Computed values

gas-phase dissociative ionization e⁻ + InMe2(PH3) → InMe2 + PH3⁺ + 2 e⁻ by PBE0-D3(BJ)//ωB97X-D3(BJ) (remark: not checked against measurements) -> thermochemical reaction threshold ΔE(0 K) 9.99 eV
gas-phase ion-pair formation e⁻ + AlMe → Al⁺ + CH3⁻ + e⁻ by ωB97M-V//ωB97X-D3(BJ) (remark: not checked against measurements) -> thermochemical reaction threshold ΔE(0 K) 8.73 eV
TeCl⁺ + NH2 + 2e⁻ channel in electron ionization of gas-phase TeCl(NH2) by B2GP-PLYP-D3(BJ)//ωB97X-D3(BJ) (remark: not checked against measurements) -> thermochemical reaction threshold ΔE(0 K) 11.13 eV
SH⁻ + Al(SH) fragmentation channel in DEA to gaseous Al(SH)2 by CCSD(T)//ωB97X-D3(BJ) (remark: not checked against measurements) -> thermochemical reaction threshold ΔE(0 K) -0.01 eV
ReH2⁺ + H + 2e⁻ channel in electron ionization of gaseous ReH3 by CCSD(T)//ωB97X-D3(BJ) (remark: not checked against measurements; a ground state's spin is unsure) -> thermochemical reaction threshold ΔE(0 K) 10.15 eV
gas-phase ion-pair formation e⁻ + ZnMe(nBu) → ZnMe⁻ + nBu⁺ (rearranged) + e⁻ by r2SCAN-D4//ωB97X-D3(BJ) (remark: not checked against measurements) -> thermochemical reaction threshold ΔE(0 K) 9.07 eV
dissociative electron capture by gaseous AlH3(AsH3) to give AlH2(AsH3)⁻ and atomic hydrogen by B2GP-PLYP-D3(BJ)//ωB97X-D3(BJ) (remark: not checked against measurements) -> thermochemical reaction threshold ΔE(0 K) 2.71 eV
dissociative ionization of gaseous SnF2(NH2)2 into SnF(NH2)2 + F⁺ + 2 e⁻ by electron impact by PBE0-D3(BJ)//ωB97X-D3(BJ) (remark: not checked against measurements) -> thermochemical reaction threshold ΔE(0 K) 22.12 eV
gas-phase dissociative ionization e⁻ + SiF2(OEt) → SiF(OEt) + F⁺ + 2 e⁻ by CCSD(T)//ωB97X-D3(BJ) (remark: not checked against measurements) -> thermochemical reaction threshold ΔE(0 K) 21.81 eV
dissociative ionization of gaseous IrBr3 into IrBr2 + Br⁺ + 2 e⁻ by electron impact by CCSD(T)//ωB97X-D3(BJ) (remark: not checked against measurements) -> thermochemical reaction threshold ΔE(0 K) 13.68 eV
dissociative ionization of gaseous CH2FCH2F into CH2FCH2 + F⁺ + 2 e⁻ by electron impact, parent molecule: 1,2-difluoroethane by CCSD(T)//ωB97X-D3(BJ) -> thermochemical reaction threshold ΔE(0 K) 22.08 eV
gas-phase dissociative electron attachment e⁻ + Zn(allyl)Cl → Zn(allyl) + Cl⁻ by r2SCAN-D4//ωB97X-D3(BJ) (remark: not checked against measurements) -> thermochemical reaction threshold ΔE(0 K) 0.91 eV
dissociative electron attachment to gas-phase VOF3 yielding F⁻ and VOF2 by ωB97M-V//ωB97X-D3(BJ) (remark: not checked against measurements) -> thermochemical reaction threshold ΔE(0 K) 1.42 eV
gas-phase dissociative electron attachment e⁻ + BuPO3H2 → nBu⁻ + PO(OH)2, parent molecule: butylphosphonic acid by r2SCAN-D4//ωB97X-D3(BJ) (remark: not checked against measurements) -> thermochemical reaction threshold ΔE(0 K) 3.71 eV
gas-phase ion-pair formation e⁻ + GeMe2Cl → GeMeCl⁺ + CH3⁻ + e⁻ by CCSD(T)//ωB97X-D3(BJ) (remark: not checked against measurements) -> thermochemical reaction threshold ΔE(0 K) 10.51 eV
the gas-phase dissociative electron attachment e⁻ + GeHFCl2 → GeHCl2⁻ + F by ωB97M-V//ωB97X-D3(BJ) (remark: not checked against measurements) -> thermochemical reaction threshold ΔE(0 K) 2.20 eV
gas-phase dissociative ionization e⁻ + NiCl2(py) → NiCl(py) + Cl⁺ + 2 e⁻, py: pyridine by ωB97M-V//ωB97X-D3(BJ) (remark: not checked against measurements; an electronic state is unsure) -> thermochemical reaction threshold ΔE(0 K) 16.32 eV
gas-phase dissociative ionization e⁻ + Ge(O)Me2 → GeMe2⁺ + O + 2 e⁻ by B2GP-PLYP-D3(BJ)//ωB97X-D3(BJ) (remark: not checked against measurements) -> thermochemical reaction threshold ΔE(0 K) 12.64 eV
gas-phase dissociative electron attachment e⁻ + PH2(OMe) → PH(OMe)⁻ + H by CCSD(T)//ωB97X-D3(BJ) (remark: not checked against measurements) -> thermochemical reaction threshold ΔE(0 K) 2.46 eV
gas-phase DEA pathway of PH(OH) with PH⁻ as the ionic fragment and OH as the neutral fragment by ωB97M-V//ωB97X-D3(BJ) (remark: not checked against measurements) -> thermochemical reaction threshold ΔE(0 K) 2.84 eV
the gas-phase dissociative ionization e⁻ + Mo(tBu)F5 → Mo(tBu)F4⁺ (as loosely held pieces) + F + 2 e⁻ by r2SCAN-D4//ωB97X-D3(BJ) (remark: not checked against measurements) -> thermochemical reaction threshold ΔE(0 K) 11.86 eV
gas-phase dissociative ionization e⁻ + Si(O)MeF → Si(O)Me + F⁺ + 2 e⁻ by PBE0-D3(BJ)//ωB97X-D3(BJ) (remark: not checked against measurements) -> thermochemical reaction threshold ΔE(0 K) 23.64 eV
gas-phase dissociative electron attachment e⁻ + Sb(OEt)2 → Sb(OEt) + OEt⁻ by B2GP-PLYP-D3(BJ)//ωB97X-D3(BJ) (remark: not checked against measurements) -> thermochemical reaction threshold ΔE(0 K) 1.26 eV
the gas-phase dissociative electron attachment e⁻ + IrO(OH)2 → IrO(OH)⁻ + OH by r2SCAN-D4//ωB97X-D3(BJ) (remark: not checked against measurements) -> thermochemical reaction threshold ΔE(0 K) 1.34 eV
gas-phase dissociative electron attachment e⁻ + Ti(NEtMe)3 → Ti(NEtMe)2⁻ + NEtMe by B2GP-PLYP-D3(BJ)//ωB97X-D3(BJ) (remark: not checked against measurements) -> thermochemical reaction threshold ΔE(0 K) 3.47 eV
gas-phase dissociative ionization e⁻ + Ir(CO)(CNMe) → Ir(CNMe)⁺ + CO + 2 e⁻, CNMe: methyl isocyanide by CCSD(T)//ωB97X-D3(BJ) (remark: not checked against measurements) -> thermochemical reaction threshold ΔE(0 K) 9.64 eV
gas-phase dissociative ionization e⁻ + tBuF → CH3CF(CH2)CH3⁺ (rearranged) + H + 2 e⁻, parent molecule: tert-butyl fluoride by r2SCAN-D4//ωB97X-D3(BJ) -> thermochemical reaction threshold ΔE(0 K) 11.11 eV
ion-pair production in the gas phase (e + GeH3(CF3) → GeH2(CF3)⁺ + H⁻ + e) by PBE0-D3(BJ)//ωB97X-D3(BJ) (remark: not checked against measurements) -> thermochemical reaction threshold ΔE(0 K) 11.29 eV
gas-phase ion-pair formation e⁻ + GaBr3(py) → GaBr2(py)⁺ + Br⁻ + e⁻, py: pyridine by r2SCAN-D4//ωB97X-D3(BJ) (remark: not checked against measurements) -> thermochemical reaction threshold ΔE(0 K) 6.52 eV
InF⁺ + Cl + 2e⁻ channel in electron ionization of gaseous InFCl by ωB97M-V//ωB97X-D3(BJ) (remark: not checked against measurements) -> thermochemical reaction threshold ΔE(0 K) 11.74 eV
gas-phase ion-pair formation e⁻ + Si(OH)(OtBu)3 → Si(OH)(OtBu)2⁺ + OtBu⁻ + e⁻ by r2SCAN-D4//ωB97X-D3(BJ) (remark: not checked against measurements) -> thermochemical reaction threshold ΔE(0 K) 9.19 eV
gas-phase ion-pair formation e⁻ + AcOnBu → nBu⁺ (rearranged) + OAc⁻ + e⁻, parent molecule: butyl acetate by ωB97M-V//ωB97X-D3(BJ) (remark: not checked against measurements) -> thermochemical reaction threshold ΔE(0 K) 7.57 eV